Computed values

Within r2SCAN meta-GGA, the recoil ejection of F from the surface of AlN(0001) at an F coverage of 3/4 relative to the outermost Al atoms (F recoil perpendicular to and away from the surface, outermost site, 1 F–Al surface bond, cell area 1.00 nm², 0 K) is found to have a length of its F-Al bond to the surface (before the kick) of 1.68 Å, a Bader charge of the kicked F (before the kick) of -0.87 e and a mean Bader charge of the Al bonded to it (before the kick) of 2.42 e.